Simulation summary

* Hf3ZrSe8 in Cmmm: PBEsol formation energy per atom -0.99 eV atom⁻¹
* trigonal In₃Al₃As₂Sb₄ in P3m1, #156: r2SCAN a-axis length 4.399 Å, lattice constant c 21.50 Å, calculated density 4.896 g/cm3, mean nearest-neighbour distance 2.620 Å
* hexagonal intermetallic AgZn₃ in P-6m2, #187, +2.4% biaxial strain in the (0001) plane: r2SCAN half-trace of the in-plane stress tensor (compression negative) 4.022 GPa
* tetragonal GeScInSe₄ in I-4m2, #119, +1% biaxial strain in the (001) plane: PET-MAD-S 1.6 (machine-learned potential) average volume per atom 24.6 Å3/atom
* tetragonal sodium silver niobium sulfide NaAg₂NbS₄ in I-42m, #121: SevenNet-l3i5 (machine-learned potential) bulk modulus B_0 35 GPa
* cubic cesium molybdenum chloride Cs₂MoCl₆ in Fm-3m, #225: PBEsol density of states within about 0.2 eV of the Fermi energy 0.731 states/eV per atom, spin polarization P close to the Fermi level 100 %, shear modulus (VRH average) 5.62 GPa, polycrystalline Young's modulus (Hill) 14.55 GPa, elastic constant C11 16.87 GPa, elastic constant C12 9.31 GPa
* InGaAl2Sb4 in P-42m: PBE (remark: without LO-TO splitting) top zone-centre optical mode 306 1/cm
* rhombohedral scandium oxide Sc₂O₃ in R3m, #160: rigid-ion Morse (force field) total-energy difference E − E_Pna21 72.60 meV atom⁻¹
* orthorhombic vanadium silicide VSi in Amm2, #38, +1% uniaxial strain along [001], other dimensions held: PBE density of states within about 0.2 eV of the Fermi energy 0.572 states/eV per atom, average Fermi velocity 4.294 10⁵ m/s
* GeSc₂Se₂Te₂, atomically thin sheet: PET-OMAD-S (machine-learned potential) (remark: doubtful: it includes the strain energy of another functional's geometry) formation energy per atom -1.01 eV atom⁻¹
* rhombohedral ordered Zn₀.₅Hg₀.₅Te in R3m, #160, -1% biaxial strain in the (0001) plane: PBE relative change in the (0001) interplanar spacing 0.678 %
* MoVSn2Se8 in P2/m, at 2 GPa: rev-vdW-DF2 density of states within about 0.4 eV of the Fermi energy 0.566 states/eV per atom